Q: What does ωB97M-V//ωB97X-D3(BJ) give for gaseous Hf(NEt2) (name: (diethylamido)hafnium)?
A: The weight of Hf-centered 5d orbitals in the vertical-ionization hole orbital is 89 %, the vacated-MO fraction outside the free atoms' occupied AO shells (vertical ionization) is 8 % and the r<sub>rms</sub> of the orbital vacated on vertical ionisation is 1.4 Å.

Q: What does ωB97M-V//ωB97X-D3(BJ) give for the gas-phase dissociation CF3COMe⁺ → CF3C(O)CH2 + H⁺ (parent molecule: 1,1,1-trifluoroacetone) (remark: not checked against measurements)?
A: The dissociation energy D_0 is 7.07 eV.

Task: estimate the harmonic transition-state theory on rev-vdW-DF2 result for SiFI* → SiI* + F* on Co/Si-terminated CoSi(100) (remark: this method missed its lab check on barriers).
Answer: log10(k<sub>f</sub>/s⁻¹) at 200 °C 5.1, log10(k<sub>f</sub>/s⁻¹) at 300 °C 6.4, log10(k<sub>f</sub>/s⁻¹) at 400 °C 7.4 and log10 of the reverse rate constant in s⁻¹ at 300 °C, per site at unit coverages 7.6

Q: What does ωB97M-V//ωB97X-D3(BJ) give for the gas-phase ion-pair formation e⁻ + InBr3(NCMe) → InBr3⁻ + MeCN⁺ + e⁻ (NCMe: acetonitrile) (remark: not checked against measurements)?
A: The reaction threshold energy from thermochemistry at 0 K is 10.29 eV.